First-principles data

Cs2SnHg2Te4 (space group C2/m), (010) surface, 9.4 Å film
functional: HISS+SOC
calculated energy band gap: 1.41 eV

Al2GaP2As (space group Imm2), (010) surface plane, 5.9 Å thin film
functional: PBEsol
calculated energy band gap: 0.23 eV

TaMoS3Se (space group Cm), sheet, 2 monolayers
functional: LDA
calculated energy band gap: 0.00 eV

CrPS3Te (space group C2/m), sheet, 2 monolayers
functional: HSE06
calculated energy band gap: 1.59 eV

CuPbAsO4 (space group P-1), (001) surface plane, 15.0 Å thin film
functional: HSE06
calculated energy band gap: 2.85 eV

In6Ga2Te6SeS (space group P1)
functional: r²SCAN
calculated energy band gap: 0.00 eV

CaAuGa (space group C2/m), (110) surface plane, 7.8 Å thin film
functional: HSE06
calculated energy band gap: 0.00 eV

RbLiSnF6 (space group P312)
functional: r²SCAN+SOC
calculated energy band gap: 6.58 eV